DFT results

Ir on the Hf site (Ir_Hf) in monoclinic hafnium dioxide (charge 0, spin 1/2, about C1 symmetry, nucleus: Ir with 6 O at 1.94 to 2.13 Å, part of the defect and with the most spin) was studied in HSE06 hybrid DFT (remark: transition-metal guests' couplings missed their lab check; much of the isotropic part may be the PAW potential's error; the PAW potential made test molecules' isotropic parts too large; the orbital term is left out, and may be large; the isotropic part lacks core polarization; in a test radical the isotropic part was over 25% off the all-electron value), where its principal ¹⁹³Ir hyperfine coupling constant (smallest in magnitude) equals -18.5 MHz, its intermediate-magnitude principal value of the ¹⁹³Ir hyperfine tensor equals -56.6 MHz and its iridium-193 hyperfine tensor eigenvalue with the largest absolute value equals -97.2 MHz.